Simulation summary

ScZrRuIr (space group F-43m), (110) surface, 6.8 Å film by HSE06 (remark: doubtful: it includes the strain energy of another functional's geometry) -> surface energy 2.4 J/m2
Ti2Nb3TaC6(110) surface (space group C2/m, no. 12), t_film = 8.9 Å by PBEsol -> surface energy 2.7 J/m2
SnZr2La(001) surface (space group Cmcm, no. 63), t_film = 6.6 Å by HISS (remark: doubtful: it includes the strain energy of another functional's geometry) -> surface energy 1.5 J/m2
Ni6PdPt2(100) surface (space group P42/mnm, no. 136), t_film = 3.8 Å by optPBE-vdW (remark: doubtful: it includes the strain energy of another functional's geometry) -> surface energy 2.2 J/m2
LiKS(100) surface (space group P4/nmm, no. 129), t_film = 12.8 Å by HSE06 -> surface energy 0.4 J/m2
Ni3CoFe2(11-20) surface (space group P-3m1, no. 164), t_film = 4.9 Å by r²SCAN -> surface energy 2.4 J/m2
Sn3Ni2IrLa3(10-10) surface (space group P-62m, no. 189), t_film = 19.2 Å by r2SCAN+rVV10 -> surface energy 1.3 J/m2
Cu2La2O5(100) surface (space group Pbam, no. 55), t_film = 5.4 Å by HSE06 (remark: doubtful: it includes the strain energy of another functional's geometry) -> surface energy 1.4 J/m2
Al2GaB2As5(11-20) surface (space group R3m, no. 160), t_film = 3.8 Å by r2SCAN+D4 -> surface energy 0.6 J/m2
Sn2Pd3Mg2(11-20) surface (space group R3m, no. 160), t_film = 4.5 Å by PBEsol -> surface energy 1.0 J/m2
NbSiC2 (space group Pmn21), (100) surface, 6.3 Å film by HISS (remark: doubtful: it includes the strain energy of another functional's geometry) -> surface energy 2.0 J/m2
PtIr(001) surface (space group I41/amd, no. 141), t_film = 3.9 Å by LDA (remark: doubtful: it includes the strain energy of another functional's geometry) -> surface energy 3.3 J/m2